triclinic Ba₇BiW₁₆O₄₈ [P1] by r2SCAN+U -> mass per unit volume 7.26 g/cm3, formation energy ΔE_cp relative to the most competing phases 94 meV atom⁻¹